Task: estimate the r²SCAN result for TaMoIr10 (No. 12).
Answer: density of states within about 0.4 eV of the Fermi level 0.628 states/eV per atom

Experimentally, GaN (wurtzite, P63mc) has a band gap of 3.42 eV.
Q: What does LDA (VWN) give for GaN (gallium nitride) (No. 136)?
A: The computed smallest direct gap is 1.917 eV.